Calculated properties

low quartz (silicon dioxide), As-H pair (As_Si–H_i), charge +1, spin 1/2, about C1 symmetry, nucleus: O with 1 Si at 1.66 Å and 1 As at 1.71 Å, 1.71 Å from the atom with the most spin by HSE06 (remark: this charge is never the stable one) => ¹⁷O hyperfine coupling (Axx + Ayy + Azz)/3 -38.5 MHz, anisotropic ¹⁷O hyperfine coupling constant b (A∥ = a + 2b) -20.2 MHz, ¹⁷O quadrupolar coupling constant CQ -8.07 MHz, electric field gradient asymmetry parameter 0.37, net spin within the atom's Voronoi cell 0.106 electrons, PAW-sphere s spin population of the atom 0.005 electrons